[RPA@r2SCAN] NaLa2O3H (space group Immm): enthalpy of formation = -2.4 eV atom⁻¹
[r²SCAN] PbCd4Te5 (space group I4/mmm): enthalpy of formation = -0.4 eV atom⁻¹
[TM] CoPt7 (space group Fm-3m) (remark: doubtful: it includes the strain energy of another functional's geometry): enthalpy of formation = 0.0 eV atom⁻¹
[SevenNet-0 (machine-learned potential)] orthorhombic Ag2CoGeSe4 (space group Pmn21, no. 31) (remark: not the ground state): enthalpy of formation = -0.2 eV atom⁻¹
[r²SCAN] Hf4CoCu3 (space group Pmm2): enthalpy of formation = -0.2 eV atom⁻¹
[HSE] monoclinic silver titanium fluoride Ag3TiF7 (space group Cm, no. 8) (remark: doubtful: it includes the strain energy of another functional's geometry): enthalpy of formation = -2.2 eV atom⁻¹
[HSE] cubic intermetallic Ag7Al (space group Fm-3m, no. 225): enthalpy of formation = 0.0 eV atom⁻¹
[SOGGA] RuCo2NiPtAl5 (space group Amm2) (remark: doubtful: it includes the strain energy of another functional's geometry): enthalpy of formation = -0.7 eV atom⁻¹